Computed values

We ran r2SCAN on a vacancy of Si next to interstitial H in 4H-SiC [P63mc] (4H polytype, charge -2, C1 but nearly Cs symmetry) and found that its H–C bond length at the defect is 1.100 Å and its total magnetic moment (spin contribution) is 1 μ_B.